cobalt gallate (space group Fd-3m) / r2SCAN+U (remark: without LO-TO splitting) / top optical phonon: 712 cm-1